Simulation summary

## single Co adatom on Ag(111) with both in-plane lattice constants reduced by 3%
r²SCAN+rVV10 results
closest Ag separation at the diffusion saddle point (lowest-barrier hop): 2.51 Å
adatom z coordinate at the saddle point of the easiest hop, with the clean surface's topmost atom at z = 0: 1.92 Å
net Bader charge at the saddle point of the lowest-energy hopping path: 0.22 e
magnitude of the adatom's Hirshfeld spin moment at the transition state of the lowest-barrier hop: 2.16 μB